B substituting for Si at the Σ9 (221)[1-10] symmetric tilt grain boundary in diamond-cubic Si, charge state -1, one solute atom per 1.33 nm² by DD-PBE0 (remark: not checked against measurements; no finite-size charge correction) => segregation energy from a substitutional site in bulk Si (negative if bound) (most stable site) -0.18 eV